Simulation summary

Calculations on Se(O) in α-Al2O3 (space group R-3c, no. 167) (N↑ − N↓ equivalent to 1 μB at q = +5 and 0 μB at q = +4) with DD-r²SCAN (remark: it has rearranged away from the named sites; an unsure charge correction; such barriers missed their lab check, and real ones can be far lower) yield a classical capture barrier from the configuration-coordinate curves (hole capture at charge +4) of 0.09 eV and a Marcus capture barrier (hole capture at charge +4) of 0.08 eV. With r²SCAN, we obtain for the Σ7 (312) twin boundary in B20 CoSi (remark: not checked against measurements) a work of cleaving the perfect crystal on the boundary's planes of 4.72 J/m². Calculations on Fe on Si's site in beta-Si3N4 (space group P63/m) (charge -1, spin 5/2, about Cs symmetry, nucleus: Si with 4 N at 1.69 to 1.75 Å, 3.11 Å from the atom with the most spin, mean of 2 alike) with HSE06 yield a net spin on the atom (in its Voronoi cell) of 0.015 electrons, a net s spin on the atom (in its PAW sphere) of 0.001 electrons, a net p spin on the atom (in its PAW sphere) of 0.004 electrons and a net d spin on the atom (in its PAW sphere) of 0.006 electrons. With HSE06, we obtain for hydrogen interstitial (H_i) in a-In-Ga-Zn-O with In:Ga:Zn = 3:1:2 (mean over 3 sampled sites with 2 In nearby) (remark: a learned potential made the glass; probably too shallow; leaves out levels buried in the valence band) a filled Kohn-Sham level of H relative to the conduction band minimum (charge -1) of -1.94 eV. Calculations on an O vacancy (charge +1; the missing O was bonded to 2 In and 2 Zn; nearest metals In at 1.9 Å, Zn at 2.1 Å, In at 2.4 Å, Zn at 2.5 Å and Zn at 3.5 Å) in amorphous indium gallium zinc oxide with an atomic ratio of In:Ga:Zn = 2:1:3 with LAK on r²SCAN geometries (remark: not checked against measurements; a learned potential made the glass; this form is never the stable one in HSE06) yield a standard deviation of the whole ESR pattern from In, Ga and H hyperfine splittings of 320.4 mT, a standard deviation of the whole ESR pattern from In, Ga and H hyperfine splittings (without the nucleus that adds most) of 6.4 mT and a participation ratio of the spin (as a share of a cell of about 160 atoms) of 0.048. With ωB97M-V//ωB97X-D3(BJ), we obtain for the protolysis reaction WCl6(g) + (CH3)2NNH2(g) → W(CH3N(CH3)NH)Cl5(g) + HCl(g) (remark: this method missed its lab check on transition metals' reaction enthalpies) a reaction enthalpy at 298 K of -76.4 kJ/mol, a Gibbs energy of reaction at 100 °C and 1 bar of -68.4 kJ/mol, a Gibbs energy of reaction at 200 °C and 1 bar of -66.5 kJ/mol, a Gibbs energy of reaction at 300 °C and 1 bar of -64.8 kJ/mol and a Gibbs energy of reaction at 400 °C and 1 bar of -63.2 kJ/mol. Calculations on a surface O atom (bonded to 2 Si, and to Al of the adsorbate; 1.9 Å below the adsorbate-free surface's top heavy atom) beside reacted AlMe3 (split into C2H6Al (on O) and CH3 (on Si)) on dehydrated a-SiO2 surface carrying free OH groups (1.4 per nm²) alongside strained, exposed Si atoms (θ = 0.69 nm⁻²) with HSE06 ΔSCF on r²SCAN+rVV10 geometries (remark: its lab check passed, but had no case like this; one small patch, and a learned potential made the glass; the surface is metastable, as it has a lower form; other products may be lower) yield a core-level O 1s binding energy (from the vacuum level of the adsorbate-free surface, calibrated to one measured line) of 538.94 eV and a core-level O 1s binding-energy shift (relative to the substrate's own line) of 0.78 eV. With optB88-vdW on rev-vdW-DF2 geometries, we obtain for an ordered monolayer of the thiol C8H18S (R-SH → RS* + ½ H2, R = octyl) on bare Cu(111) surface (grafting density 3.64 molecules/nm², 1 per simulation cell) (remark: not checked against measurements; noisy by about 0.05 eV) a work function of the uncoated surface of 5.08 eV. Calculations on the reaction Nb(CH3O)5(g) + 2 SiH4(g) → NbSi2(s) + 5 CO(g) + 23/2 H2(g) with optB88-vdW//rev-vdW-DF2 (remark: this method missed its lab check, putting depositions too far uphill) yield an electronic reaction energy of 9.52 eV, a reaction free energy with each gas at 1 bar (200 °C) of -0.52 eV, a reaction free energy with each gas at 1 bar (300 °C) of -2.21 eV and a reaction free energy with each gas at 1 bar (400 °C) of -3.91 eV. Calculations on H(i) in zinc-blende Si0.5Ge0.5 (ordered phase of the alloy, lowest-energy point on the hopping path) with r²SCAN (remark: not checked against measurements) yield a lowest principal value of the elastic dipole (positive if it expands the crystal) (charge +1, Fermi level at the valence band top) of 4.2 eV, a middle principal value of the elastic dipole (positive if it expands the crystal) (charge +1, Fermi level at the valence band top) of 4.2 eV and a highest principal value of the elastic dipole (positive if it expands the crystal) (charge +1, Fermi level at the valence band top) of 8.7 eV. Calculations on an O atom (bonded to 1 In and 3 Zn; 2.73 Å from the defect) at an O vacancy holding two H (charge 0; as two H on metals; the missing O was bonded to 1 In and 3 Zn; nearest metals Zn at 2.0 Å, Zn at 2.1 Å, In at 2.4 Å, Zn at 2.6 Å and Zn at 2.6 Å) in amorphous In-Zn-O with In:Zn = 1:5 with r²SCAN (remark: such values missed their lab check; a learned potential made the glass) yield a quadrupole coupling C_Q of ¹⁷O of 2.22 MHz and a field-gradient asymmetry η of 0.33. With r²SCAN, we obtain for a freestanding 1.06-nm-thick (100)-oriented thin film of cubic TiN (space group Fm-3m, no. 225) (5 monolayers) (remark: this method missed its lab check on elements' work functions) a work function of 2.76 eV.